Computed values

Co3AuSn2 (space group P-3m1), (10-10) surface, 3.7 Å film by r2SCAN+rVV10 (remark: doubtful) -> density of electronic states g(E) within roughly 0.2 eV on either side of the Fermi level 0.649 states/eV per atom